Simulation summary

Task: estimate the RPBE//rev-vdW-DF2 result for the reaction Mo(CH2CHCH2)Cp(CO)2* → Mo(CH2CHCH2)Cp(CO)* + CO* on Mo(110) precovered with 11.4 H per nm² (surface cell area 1.75 nm²) (remark: an adsorbed state may be short-lived; the barrier may be far too high, as the top wasn't joined to the reactant; no saddle, as the path falls straight to the products).
Answer: top of the proposed energy profile, referenced to the adsorbed reactant 0.57 eV

Q: What does r2SCAN+rVV10//rev-vdW-DF2 give for the reaction Al(CH3CH(CH2)CH3)(Cp)* → Al(Cp)* + CH3CH(CH2)CH3* on Al-terminated D023-ZrAl3(110) (remark: the same calculation in rev-vdW-DF2 missed its lab check; no saddle, as the path falls straight to the products)?
A: The top of the proposed energy profile, referenced to the adsorbed reactant is 0.07 eV.

Q: What does RPBE//rev-vdW-DF2 give for the reaction Rh(C2H4)2(Cp)* → Rh(C2H4)2* + (Cp)* on Rh(211) precovered with 11.2 H per nm² (surface cell area 1.78 nm²) (remark: an adsorbate's ring lies on the surface, and has nearly left its metal; an adsorbed state may be short-lived; no saddle, as the path falls straight to the products; the reactant is unbound in this method, so this means little)?
A: The top of the proposed energy profile, referenced to the adsorbed reactant is 0.29 eV.

Task: estimate the rev-vdW-DF2 result for RuCl2(CO)3* dissociation to RuCl(CO)3* + Cl* on the (100) face of Al-terminated RuAl carrying 1.9 CH3CH(CH2)CH3 per nm² (surface cell area 1.07 nm²) (remark: this method missed its lab check on clean surfaces' barriers; it may split as it lands; no saddle was found on the path).
Answer: top of the proposed energy profile, referenced to the adsorbed reactant 0.01 eV

Task: estimate the r2SCAN+rVV10//rev-vdW-DF2 result for the reaction Al(EtCp)(CH3)2* → Al(CH3)2* + (EtCp)* on Al-terminated NiAl(100) (remark: the same calculation in rev-vdW-DF2 missed its lab check; an adsorbate's ring lies on the surface, and has nearly left its metal; no saddle, as the path falls straight to the products).
Answer: top of the proposed energy profile, referenced to the adsorbed reactant 0.09 eV

Q: What does r2SCAN+rVV10//rev-vdW-DF2 give for SiH(CH3)3(ads) → Si(CH3)3(ads) + H(ads) on Ru(0001) with 1.3 nm⁻² of preadsorbed hexafluoroacetylacetonate (1.59 nm² cell, hfac: hexafluoroacetylacetonate) (remark: the same calculation in rev-vdW-DF2 missed its lab check on clean surfaces' barriers; an adsorbed state may be short-lived; it may split as it lands; no saddle was found on the path)?
A: The top of the proposed energy profile, referenced to the adsorbed reactant is 0.05 eV.

Task: estimate the r2SCAN+rVV10//rev-vdW-DF2 result for the surface reaction Ti(NH2)(HI)I2_ads → Ti(NH2)I2_ads + HI_ads at the N/Ti-terminated (100) surface of TiN (remark: the same calculation in rev-vdW-DF2 missed its lab check; a bond is so stretched that an adsorbate may be little more than its pieces; no saddle was found on the path; the top lies below the separated reactants or products).
Answer: top of the proposed energy profile, referenced to the adsorbed reactant 0.10 eV

Task: estimate the optB88-vdW//rev-vdW-DF2 result for the reaction AlH3I* → AlH2I* + H* on Al/Cu-terminated θ-CuAl2(101) (remark: the same calculation in rev-vdW-DF2 missed its lab check; no saddle was found on the path).
Answer: top of the proposed energy profile, referenced to the adsorbed reactant 0.11 eV

Q: What does r2SCAN+rVV10//rev-vdW-DF2 give for the formation of Co(PF3)4* and H* from CoH(PF3)4* on the Co/Si-terminated CoSi(100) slab at an initial coverage of 12.8 Si* per nm² (surface cell area 1.56 nm²) (remark: the same calculation in rev-vdW-DF2 missed its lab check on clean surfaces' barriers; no saddle was found on the path; the slab's lower magnetic state isn't used)?
A: The top of the proposed energy profile, referenced to the adsorbed reactant is 0.70 eV, the highest energy on the proposed pathway, referenced to products adsorbed on separate slabs is 1.79 eV and the energy of the highest point on the proposed path relative to the gas-phase reactant is 0.00 eV.

Task: estimate the r2SCAN+rVV10//rev-vdW-DF2 result for the reaction SiHBr2* → SiHBr* + Br* on Si-terminated tetragonal WSi2(112) (remark: the same calculation in rev-vdW-DF2 missed its lab check; no saddle, as the path falls straight to the products).
Answer: top of the proposed energy profile, referenced to the adsorbed reactant 0.11 eV

Task: estimate the optB88-vdW//rev-vdW-DF2 result for bromine loss from adsorbed MoO2Br (MoO2Br* → MoO2* + Br*) on the Mo/Si-terminated (110) slab of tetragonal MoSi2 (remark: the same calculation in rev-vdW-DF2 missed its lab check; no saddle, and the path may rise further).
Answer: top of the proposed energy profile, referenced to the adsorbed reactant 0.13 eV

Task: estimate the optB88-vdW//rev-vdW-DF2 result for the reaction Mo((CH3)3CN)2* → Mo((CH3)3CN)* + (CH3)3CN* on Si-terminated Mo5Si3(110) (remark: the same calculation in rev-vdW-DF2 missed its lab check; no saddle, as the path falls straight to the products).
Answer: top of the proposed energy profile, referenced to the adsorbed reactant 0.05 eV